1. Ti3FeC (space group Cmcm, #63): r2SCAN meta-GGA principal component of the electric field gradient at the iron site -3.66 ×10²¹ V/m², quadrupole asymmetry parameter for iron 0.38, principal component of the electric field gradient at the carbon site -0.15 ×10²¹ V/m², quadrupole asymmetry parameter for carbon 0.78